BiAgO2 (space group #166) was studied in r2SCAN+D4, where its calculated band gap equals 1.15 eV.

AlMo3CN (space group #164) was studied in HSE, where its calculated band gap equals 0.00 eV.

AgY2Li (space group #123) was studied in LDA, where its calculated band gap equals 0.00 eV.

ordered Sc0.75In0.25N (space group #221) (pressure: 5 GPa) was studied in HSE, where its calculated band gap equals 1.39 eV.